First-principles data

α-quartz SiO2(0001) with 9.7 geminal silanols per nm², etch step (*O)2SiF2 + HF(g) + H2O(g) → (*O)SiF3 + *OH + H2O(g) (HF breaking the Si-O back bond, with H2O as the proton's relay), 1.44 nm² cell by RPBE//r2SCAN+rVV10 (remark: not checked against measurements) -> co-adsorption energy of both molecules before reaction (negative if bound) -0.86 eV, reaction energy (from the separated reactants to the separated products) 0.39 eV, reaction energy (from the separated reactants to the separated products, at the best site found) 0.11 eV, reaction energy (from the separated reactants to the adsorbed products, before desorption) 0.26 eV
Si(100)-(2×1), with one OH and one H on each dimer, and every OH on the same side of the row, etch step (*Si)2(*SiH)Si(OH) + HF(g) + H2O(g) → (*Si)(*SiH)SiF(OH) + *SiH + H2O(g) (HF breaking the Si-Si back bond, with H2O as the proton's relay), 1.18 nm² cell by r2SCAN+rVV10 (remark: not checked against measurements) -> co-adsorption energy of both molecules before reaction (negative if bound) -1.48 eV, reaction energy (from the separated reactants to the separated products) -0.99 eV, reaction energy (from the separated reactants to the adsorbed products, before desorption) -1.55 eV, desorption energy of the gaseous product 0.56 eV